Computed values

formula & space group & method & magnitude of the valence-band spin splitting [meV] & linear spin-splitting coefficient for holes [eV Å] & energy separation of the spin-split conduction bands [meV] & SOC-induced spin-splitting parameter α (conduction band) [eV Å] \\
\hline
ZnAgLaAs2 & P3m1, #156 & r²SCAN with spin–orbit coupling & 0.00 & 0.10 & 7 & 0.43 \\
Ba2CO3F2 & Pbcn, #60 & r²SCAN with spin–orbit coupling & 0.00 & 0.00 & 0.00 & 0.00 \\
BiAgK2 & Cmcm, #63 & r²SCAN with spin–orbit coupling & 0.00 & 0.00 & 0.00 & 0.00 \\
C14H12Br2N2Pb & C2/c & r²SCAN with spin–orbit coupling & 0.00 & 0.00 & 0.00 & 0.00 \\